Formula, System, Theory, Remark, Segregation energy from the film's middle (negative if favorable) [eV per Nb]
"free-standing HfO2 slab (parent phase: polar orthorhombic Pca21, orientation: (001), cation layers: 6)", "polar axis c, 1×2 cell, with 2 × (OH⁻ added on the positive face and H⁺ added on the negative face), doped with 1 Nb for Hf and 1 N for O per 52 Å² cell, dopants in the outermost cation layer at the polarization's positive face", LDA on r2SCAN+rVV10 geometries, the same calculation in r2SCAN+rVV10 missed its lab check; includes a lasting rearrangement of the host, -1.090